- HgZnS2 (P-4m2), temperature: 300, mass of: S, mass: 79.0: Boltzmann equation in r2SCAN+rVV10, with S's mass set to 79 mean lattice thermal conductivity at 300 K by the Boltzmann equation in r2SCAN, with one element's mass changed 1.79 W/(m K), lattice thermal conductivity in its best direction at 300 K by the Boltzmann equation in r2SCAN, with one element's mass changed 2.16 W/(m K), lattice thermal conductivity in its worst direction at 300 K by the Boltzmann equation in r2SCAN, with one element's mass changed 1.04 W/(m K), ratio of the best direction's lattice thermal conductivity to the worst's at 300 K by the Boltzmann equation in r2SCAN, with one element's mass changed 2.07, mean lattice thermal conductivity with one isotope of each element at 300 K by the Boltzmann equation in r2SCAN, with one element's mass changed 1.80 W/(m K), mean width of the phonons, as a share of their frequency, at 300 K by the Boltzmann equation in r2SCAN, with one element's mass changed 4.80 %
- Sn5W8O22 (P6_3/m), temperature: 300, mass of: Sn, mass: 300.0: Boltzmann equation in r2SCAN, with Sn's mass set to 300 mean lattice thermal conductivity at 300 K by the Boltzmann equation in r2SCAN, with one element's mass changed 2.58 W/(m K), lattice thermal conductivity in its best direction at 300 K by the Boltzmann equation in r2SCAN, with one element's mass changed 2.67 W/(m K), lattice thermal conductivity in its worst direction at 300 K by the Boltzmann equation in r2SCAN, with one element's mass changed 2.39 W/(m K), ratio of the best direction's lattice thermal conductivity to the worst's at 300 K by the Boltzmann equation in r2SCAN, with one element's mass changed 1.12, mean lattice thermal conductivity with one isotope of each element at 300 K by the Boltzmann equation in r2SCAN, with one element's mass changed 2.66 W/(m K), mean width of the phonons, as a share of their frequency, at 300 K by the Boltzmann equation in r2SCAN, with one element's mass changed 1.79 %
- AlGeO3 (P-31m), temperature: 300, mass of: Al, mass: 69.7: Boltzmann equation in r2SCAN, with Al's mass set to 69.7 mean lattice thermal conductivity at 300 K by the Boltzmann equation in r2SCAN, with one element's mass changed 40.25 W/(m K), lattice thermal conductivity in its best direction at 300 K by the Boltzmann equation in r2SCAN, with one element's mass changed 47.36 W/(m K), lattice thermal conductivity in its worst direction at 300 K by the Boltzmann equation in r2SCAN, with one element's mass changed 26.03 W/(m K), ratio of the best direction's lattice thermal conductivity to the worst's at 300 K by the Boltzmann equation in r2SCAN, with one element's mass changed 1.82, mean lattice thermal conductivity with one isotope of each element at 300 K by the Boltzmann equation in r2SCAN, with one element's mass changed 41.01 W/(m K), mean width of the phonons, as a share of their frequency, at 300 K by the Boltzmann equation in r2SCAN, with one element's mass changed 0.80 %
- NaInSi2O6 (C2/c), temperature: 300, mass of: Na, mass: 6.9: Boltzmann equation in r2SCAN, with Na's mass set to 6.9 mean lattice thermal conductivity at 300 K by the Boltzmann equation in r2SCAN, with one element's mass changed 6.38 W/(m K), lattice thermal conductivity in its best direction at 300 K by the Boltzmann equation in r2SCAN, with one element's mass changed 8.67 W/(m K), lattice thermal conductivity in its worst direction at 300 K by the Boltzmann equation in r2SCAN, with one element's mass changed 5.06 W/(m K), ratio of the best direction's lattice thermal conductivity to the worst's at 300 K by the Boltzmann equation in r2SCAN, with one element's mass changed 1.71, mean lattice thermal conductivity with one isotope of each element at 300 K by the Boltzmann equation in r2SCAN, with one element's mass changed 6.39 W/(m K), mean width of the phonons, as a share of their frequency, at 300 K by the Boltzmann equation in r2SCAN, with one element's mass changed 2.53 %